Simulation summary

## the gas-phase ion-pair formation e⁻ + Ta(NtBu)(NH2)2 → Ta(NtBu)(NH2)⁺ + NH2⁻ + e⁻
r2SCAN-D4//ωB97X-D3(BJ) results
remark: not checked against measurements
thermochemical threshold energy at 0 K: 10.12 eV

## SF(g) + e⁻ → S(g) + F⁻(g)
PBE0-D3(BJ)//ωB97X-D3(BJ) results
remark: not checked against measurements
thermochemical threshold energy at 0 K: 0.41 eV

## SH⁻ formation from gaseous Ti(SH)4 by electron-induced ion-pair dissociation, leaving Ti(SH)3⁺
r2SCAN-D4//ωB97X-D3(BJ) results
remark: not checked against measurements
thermochemical threshold energy at 0 K: 8.58 eV

## the gas-phase dissociative electron attachment e⁻ + NbOCl → NbO + Cl⁻
ωB97M-V//ωB97X-D3(BJ) results
remark: not checked against measurements
thermochemical threshold energy at 0 K: 0.98 eV

## the gas-phase dissociative electron attachment e⁻ + acac → CH3CCHC(O)CH3⁻ + O, parent molecule: the neutral radical of the acetylacetonato ligand
B2GP-PLYP-D3(BJ)//ωB97X-D3(BJ) results
remark: not checked against measurements
thermochemical threshold energy at 0 K: 3.90 eV

## electron-induced ion-pair dissociation of gaseous BCl2(PH3) into PH3⁺ and BCl2⁻
CCSD(T)//ωB97X-D3(BJ) results
remark: not checked against measurements
thermochemical threshold energy at 0 K: 9.17 eV

## the gas-phase dissociative electron attachment e⁻ + TeCl(OMe) → TeCl⁻ + OCH3
CCSD(T)//ωB97X-D3(BJ) results
remark: not checked against measurements
thermochemical threshold energy at 0 K: -0.02 eV

## gas-phase dissociative electron attachment e⁻ + Si(OEt)3 → Si(OEt)2 + OEt⁻
PBE0-D3(BJ)//ωB97X-D3(BJ) results
remark: not checked against measurements
thermochemical threshold energy at 0 K: 1.30 eV

## dissociative electron capture by gaseous NiHF to give NiH + F⁻
r2SCAN-D4//ωB97X-D3(BJ) results
remark: not checked against measurements
thermochemical threshold energy at 0 K: 1.26 eV

## the gas-phase ion-pair formation e⁻ + CoCp(C2H4) → Co(C2H4)⁺ + Cp⁻ + e⁻
ωB97M-V//ωB97X-D3(BJ) results
remark: not checked against measurements
thermochemical threshold energy at 0 K: 8.18 eV

## gas-phase reaction e + HONO → N(OH) + O⁺ + 2e, parent molecule: nitrous acid
B2GP-PLYP-D3(BJ)//ωB97X-D3(BJ) results
remark: this method's mean absolute error is over its lab check's limit
thermochemical threshold energy at 0 K: 18.95 eV

## dissociative electron capture by gaseous SbHBr to give SbBr + H⁻
ωB97M-V//ωB97X-D3(BJ) results
remark: not checked against measurements
thermochemical threshold energy at 0 K: 1.75 eV

## gas-phase dissociative electron attachment e⁻ + Mg(OH)(OMe) → Mg(OH)⁻ + OCH3
CCSD(T)//ωB97X-D3(BJ) results
remark: not checked against measurements
thermochemical threshold energy at 0 K: 3.01 eV

## gas-phase reaction e + CoCl2 → CoCl + Cl⁺ + 2e
CCSD(T)//ωB97X-D3(BJ) results
remark: not checked against measurements; spin-contaminated
thermochemical threshold energy at 0 K: 17.33 eV

## gas-phase ion-pair formation e⁻ + Ir(hfac)(C2H4)2 → Ir(C2H4)2⁺ + hfac⁻ + e⁻, hfac: hexafluoroacetylacetonato
B2GP-PLYP-D3(BJ)//ωB97X-D3(BJ) results
remark: not checked against measurements; a ground state's spin is unsure
thermochemical threshold energy at 0 K: 7.65 eV

## gas-phase dissociative electron attachment e⁻ + SiH2(OEt)2 → SiH(OEt)2 + H⁻
B2GP-PLYP-D3(BJ)//ωB97X-D3(BJ) results
remark: not checked against measurements
thermochemical threshold energy at 0 K: 3.44 eV